Computed values

Crystal	System	Functional	Remark	Result
monoclinic ZrO₂	(V_O + Ga_Zr) complex, charge +2, spin 1/2, on the O site with 3 Zr at a mean 2.09 Å, about C1 symmetry, nucleus: Zr with 7 O at 2.03 to 2.68 Å, 2.68 Å from the atom with the most spin	PBEsol on HSE06 geometries	-	⁹¹Zr quadrupole coupling constant CQ -62.4 MHz; spin-up minus spin-down electron count in the atom's Voronoi cell -0.005 electrons
c-In₂O₃	Pᵢ center, in the q = +5 charge state	GGA-PBEsol	rough, as an atom is too loosely held to be harmonic	radial force constant of the shortest P–O pair 30.3 eV/Å²; P–O stretching force constant for the 2nd to 3rd nearest O atoms 28.2 eV/Å²; bond-stretching force constant k between P and its 4th closest O atom 26.0 eV/Å²